Computed values

We ran PBEsol on interstitial F at the Σ5 (310)[001] symmetric tilt grain boundary in θ-CuAl2 (one impurity atom per 0.91 nm²) (remark: not checked against measurements) and found that its segregation energy from an interstitial site in bulk CuAl2 (negative if bound) (most stable site) is -0.03 eV.